Computed values

compound & system & method & remark & harmonic frequency [cm^-1] \\
\hline
α-cristobalite SiO2(101) with 4.9 single silanols per nm² & band of the C-O stretch of CO bonded to Ru (the higher in wavenumber of 2 such; one mode per cell) at the reacting site after the step Ru(chd)(CO)3 → Ru(chd)(CO)2* + CO (chd = 1,3-cyclohexadiene), 1.6 nm² cell & PBEsol & such values missed their lab check in r2SCAN+rVV10; the product may have lower forms & 1962 \\